{"compound": "AuAlCr4S8", "space_group": "F-43m", "method": "DFT-r2SCAN", "cell volume per atom [Å^3/atom]": 18.2}
{"compound": "SrYIn₂ intermetallic", "space_group": "No. 123", "method": "DFT-r2SCAN", "cell volume per atom [Å^3/atom]": 29.4}
{"compound": "lanthanum scandium silver oxide (La₂ScAgO)", "space_group": "No. 123", "method": "DFT-r2SCAN", "cell volume per atom [Å^3/atom]": 23.2}
{"compound": "Ba₅Ca₄ intermetallic", "space_group": "No. 139", "method": "DFT-r2SCAN", "cell volume per atom [Å^3/atom]": 55.7}
{"compound": "CaY₂Ni₉ intermetallic", "space_group": "No. 166", "method": "DFT-r2SCAN", "cell volume per atom [Å^3/atom]": 14.2}
{"compound": "La₂YMg intermetallic", "space_group": "No. 99", "method": "DFT-r2SCAN", "cell volume per atom [Å^3/atom]": 33.5}
{"compound": "Mg₃PtZn intermetallic", "space_group": "No. 59", "method": "DFT-r2SCAN", "cell volume per atom [Å^3/atom]": 18.4}
{"compound": "Ti₆WFe₅ intermetallic", "space_group": "No. 71", "method": "DFT-r2SCAN", "cell volume per atom [Å^3/atom]": 13.9}
{"compound": "Cl₂Hg₃O", "space_group": "No. 2", "method": "r2SCAN+rVV10", "cell volume per atom [Å^3/atom]": 25.4}
{"compound": "hafnium zinc silicide (Hf₂ZnSi)", "space_group": "No. 11", "method": "DFT-r2SCAN", "cell volume per atom [Å^3/atom]": 17.6}
{"compound": "rubidium lithium uranium selenide (RbLiUSe₃)", "space_group": "No. 63", "method": "r2SCAN+rVV10", "cell volume per atom [Å^3/atom]": 28.2}
{"compound": "Rb2La2NpS6", "space_group": "C2/m", "method": "r2SCAN+rVV10", "cell volume per atom [Å^3/atom]": 31.9}
{"compound": "EuO₄Sb", "space_group": "No. 14", "method": "DFT-r2SCAN", "cell volume per atom [Å^3/atom]": 12.9}
{"compound": "cesium cobalt palladium chloride (CsCo₂PdCl₈)", "space_group": "No. 148", "method": "r2SCAN+U+rVV10", "cell volume per atom [Å^3/atom]": 25.1}
{"compound": "silver gold sulfide (Ag₂AuS₂)", "space_group": "No. 139", "method": "r2SCAN+rVV10", "cell volume per atom [Å^3/atom]": 20.2}
{"compound": "BiSnSe", "space_group": "P3m1", "method": "r2SCAN+rVV10", "cell volume per atom [Å^3/atom]": 30.1}
{"compound": "Cs₂KAlBi₂ intermetallic", "space_group": "No. 72", "method": "r2SCAN+rVV10", "cell volume per atom [Å^3/atom]": 42.1}
{"compound": "CeO₈P₂Sr", "space_group": "No. 12", "method": "DFT-r2SCAN", "cell volume per atom [Å^3/atom]": 14.6}
{"compound": "SrLaZn₄ intermetallic", "space_group": "No. 44", "method": "DFT-r2SCAN", "cell volume per atom [Å^3/atom]": 22.9}
{"compound": "CsLi2UCl6", "space_group": "C2/c", "method": "r2SCAN+U", "cell volume per atom [Å^3/atom]": 32.0}
{"compound": "barium plutonium americium oxide (Ba₂PuAmO₆)", "space_group": "No. 71", "method": "r2SCAN+U", "cell volume per atom [Å^3/atom]": 17.1}
{"compound": "Bi₂PoSe₂", "space_group": "No. 160", "method": "r2SCAN+rVV10", "cell volume per atom [Å^3/atom]": 31.3}
{"compound": "Tl2PuI2Br4", "space_group": "Immm", "method": "r2SCAN+rVV10", "cell volume per atom [Å^3/atom]": 37.4}
{"compound": "sodium lithium uranium chloride (NaLi₂UCl₆)", "space_group": "No. 146", "method": "r2SCAN+U", "cell volume per atom [Å^3/atom]": 23.9}